Computed values

SCAN run on AlBSb₂ in P-4m2 (remark: doubtful: it includes the strain energy of another functional's geometry) finished: mixing enthalpy with respect to F-43m BSb and F-43m AlSb = 185.5 meV atom⁻¹